Simulation summary

## Ni2GeSi (Pmn21), (100) surface, 8.5 Å film
optB88-vdW results
vacuum work function: 4.64 eV

## cubic Ru<sub>3</sub>Pt (No. 221), (111) surface plane, d<sub>slab</sub> = 8.8 Å
GGA-PBEsol results
vacuum work function: 5.30 eV